Simulation summary

1. Na6CoF8 (Fm-3m): r2SCAN+U magnitude of e²qQ/h at the Co site 101 MHz, position of the highest-frequency peak in the cobalt NQR spectrum 21.7 MHz
2. Ba2CuTaS5 (Cmc21): DFT-r2SCAN magnitude of e²qQ/h at the Ta site 2902 MHz, position of the highest-frequency peak in the tantalum NQR spectrum 621 MHz
3. Sc2GeTe (P63/mmc): DFT-r2SCAN magnitude of e²qQ/h at the Ge site 6.08 MHz, position of the highest-frequency peak in the germanium NQR spectrum 1.01 MHz, electric field gradient Vzz at Te 0.98 ×10²¹ V/m², EFG asymmetry parameter η at the Te site 0.00
4. RbZrP2Se7 (C2): r2SCAN+rVV10 magnitude of e²qQ/h at the Zr site 31.9 MHz, position of the highest-frequency peak in the zirconium NQR spectrum 9.51 MHz, electric field gradient Vzz at P 2.51 ×10²¹ V/m², EFG asymmetry parameter η at the P site 0.02
5. Mg2Co3Sn (R-3m): DFT-r2SCAN magnitude of e²qQ/h at the Co site 22.0 MHz, position of the highest-frequency peak in the cobalt NQR spectrum 4.69 MHz, electric field gradient Vzz at Sn -17.0 ×10²¹ V/m², EFG asymmetry parameter η at the Sn site 0.00
6. ordered BaZn2Ga0.5Al1.5 (P-4m2): DFT-r2SCAN magnitude of e²qQ/h at the Ga site 18.2 MHz, position of the highest-frequency peak in the gallium NQR spectrum 9.11 MHz
7. Nd2InGe2 (P4/mbm): DFT-r2SCAN magnitude of e²qQ/h at the Ge site 52.3 MHz, position of the highest-frequency peak in the germanium NQR spectrum 8.70 MHz
8. GdCuO2 (P63/mmc): DFT-r2SCAN magnitude of e²qQ/h at the Cu site 48.4 MHz, position of the highest-frequency peak in the copper NQR spectrum 24.2 MHz, electric field gradient Vzz at O 4.64 ×10²¹ V/m², EFG asymmetry parameter η at the O site 0.00, magnitude of e²qQ/h at the O site 2.87 MHz, position of the highest-frequency peak in the oxygen NQR spectrum 0.861 MHz
9. Mg2Ag7ZnSb2 (Cmmm): DFT-r2SCAN magnitude of e²qQ/h at the Zn site 2.25 MHz, position of the highest-frequency peak in the zinc NQR spectrum 0.656 MHz, electric field gradient Vzz at Sb 20.1 ×10²¹ V/m², EFG asymmetry parameter η at the Sb site 0.35, magnitude of e²qQ/h at the Sb site 264 MHz, position of the highest-frequency peak in the antimony NQR spectrum 77.3 MHz
10. Cu2MgO4 (I41/a): DFT-r2SCAN magnitude of e²qQ/h at the Mg site 4.18 MHz, position of the highest-frequency peak in the magnesium NQR spectrum 1.25 MHz, electric field gradient Vzz at O -11.8 ×10²¹ V/m², EFG asymmetry parameter η at the O site 0.60, magnitude of e²qQ/h at the O site 7.31 MHz, position of the highest-frequency peak in the oxygen NQR spectrum 2.07 MHz
11. CsMgPdF5 (Imma): DFT-r2SCAN magnitude of e²qQ/h at the Mg site 3.24 MHz, position of the highest-frequency peak in the magnesium NQR spectrum 0.939 MHz
12. ordered Hf0.5Zr0.5Ag2 (P4/mmm): DFT-r2SCAN magnitude of e²qQ/h at the Zr site 17.6 MHz, position of the highest-frequency peak in the zirconium NQR spectrum 5.27 MHz
13. Sr3Ca2Pd2 (C2/m): DFT-r2SCAN magnitude of e²qQ/h at the Pd site 50.9 MHz, position of the highest-frequency peak in the palladium NQR spectrum 14.0 MHz
14. Tl2AgBrCl3 (Amm2): r2SCAN+rVV10 magnitude of e²qQ/h at the Br site 238 MHz, position of the highest-frequency peak in the bromine NQR spectrum 119 MHz
15. C15H11I2MnN3 (C2/c): r2SCAN+rVV10 magnitude of e²qQ/h at the I site 338 MHz, position of the highest-frequency peak in the iodine NQR spectrum 100 MHz
16. SrNi2Cu (R3m): DFT-r2SCAN magnitude of e²qQ/h at the Cu site 31.0 MHz, position of the highest-frequency peak in the copper NQR spectrum 15.5 MHz
17. ZrPd8Cu2 (C2/m): DFT-r2SCAN magnitude of e²qQ/h at the Cu site 3.74 MHz, position of the highest-frequency peak in the copper NQR spectrum 1.96 MHz
18. C28H28CuN2O8 (P-1): r2SCAN+rVV10 magnitude of e²qQ/h at the Cu site 60.0 MHz, position of the highest-frequency peak in the copper NQR spectrum 30.2 MHz
19. Fr4ZnSb2 (R-3m): r2SCAN+rVV10 magnitude of e²qQ/h at the Sb site 132 MHz, position of the highest-frequency peak in the antimony NQR spectrum 39.5 MHz
20. LaNiCu2Zn (Imm2): DFT-r2SCAN magnitude of e²qQ/h at the Ni site 13.1 MHz, position of the highest-frequency peak in the nickel NQR spectrum 6.56 MHz, electric field gradient Vzz at Zn 0.96 ×10²¹ V/m², EFG asymmetry parameter η at the Zn site 0.41, magnitude of e²qQ/h at the Zn site 2.82 MHz, position of the highest-frequency peak in the zinc NQR spectrum 0.819 MHz
21. alpha′-NaV2O5: r2SCAN+U magnitude of e²qQ/h at the V site 6.61 MHz, position of the highest-frequency peak in the vanadium NQR spectrum 1.37 MHz
22. Sr2Pd2Pt (Immm): DFT-r2SCAN magnitude of e²qQ/h at the Pd site 193 MHz, position of the highest-frequency peak in the palladium NQR spectrum 56.4 MHz
23. C6H3N2SBr (P-1): r2SCAN+rVV10 magnitude of e²qQ/h at the Br site 560 MHz, position of the highest-frequency peak in the bromine NQR spectrum 281 MHz
24. MgZr2N (R3m): DFT-r2SCAN magnitude of e²qQ/h at the N site 0.141 MHz, position of the highest-frequency peak in the nitrogen NQR spectrum 0.106 MHz